Simulation summary

[PET-OMAD-S (machine-learned potential)] Cu₄RhSc₅ (space group P4/mmm, #123): lowest optical phonon at the zone centre (negative if imaginary) = 61.36 cm⁻¹
[r2SCAN+D3(BJ)] C₆H₂₂Br₄N₂Sn (space group P1̄, #2), at a pressure of 1 GPa: lowest optical phonon at the zone centre (negative if imaginary) = 38.71 cm⁻¹
[DFT-r2SCAN] Al₃N₂As (space group I4̄m2, #119), (001)-plane biaxial strain: -1.5%: lowest optical phonon at the zone centre (negative if imaginary) = 144.6 cm⁻¹
[PET-OMat-S (machine-learned potential)] V₂HfN (space group P4/nmm, #129): lowest optical phonon at the zone centre (negative if imaginary) = 94.90 cm⁻¹
[DFT (LDA)] BiSnRb (space group P6₃mc, #186): lowest optical phonon at the zone centre (negative if imaginary) = 27.40 cm⁻¹
[DFT-r2SCAN] V₃C₂ (space group Cmcm, #63): lowest optical phonon at the zone centre (negative if imaginary) = 188.9 cm⁻¹
[DFT-PBEsol] 84R-SiC (space group R3m): lowest optical phonon at the zone centre (negative if imaginary) = 33.05 cm⁻¹
[PET-OMat-S (machine-learned potential)] CdAu₆Sb (space group Pmm2, #25): lowest optical phonon at the zone centre (negative if imaginary) = 37.19 cm⁻¹
[MACE-MPA-0 (machine-learned potential)] ordered Ag₂Te₀.₅Se₂.₅ (space group I4/m, #87): lowest optical phonon at the zone centre (negative if imaginary) = 49.86 cm⁻¹
[MACE-MPA-0 (machine-learned potential)] Sn₂Cu₄Te₅S (space group Cm, #8): lowest optical phonon at the zone centre (negative if imaginary) = 20.11 cm⁻¹
[rev-vdW-DF2] ordered Cs₀.₇₅Rb₀.₂₅Cl (space group Im3̄m, #229): lowest optical phonon at the zone centre (negative if imaginary) = 32.83 cm⁻¹
[DFT-PBEsol] Zn₆Au₂CoTa₃ (space group Cmmm, #65) (remark: not the ground state): lowest optical phonon at the zone centre (negative if imaginary) = 59.78 cm⁻¹